{"compound": "(11-20)-oriented GaAlAsSb surface", "space_group": "No. 156", "system": "6.3 Å thick film", "method": "HSE06@PBE", "CBM depth below vacuum [eV]": 4.38}
{"compound": "(0 1 0)-oriented InGa₃As₃Sb surface", "space_group": "No. 8", "system": "10.4 Å thick film", "method": "DFT-PBEsol", "CBM depth below vacuum [eV]": 4.22}
{"compound": "(0 1 0)-oriented Hg₂ZnTe₃ surface", "space_group": "No. 44", "system": "6.7 Å thick film", "method": "DFT (LDA)", "CBM depth below vacuum [eV]": 4.14}
{"compound": "(0 1 0)-oriented Ge₂Sb₂Se₅ surface", "space_group": "No. 8", "system": "11.2 Å thick film", "method": "DFT (r2SCAN)", "CBM depth below vacuum [eV]": 3.92}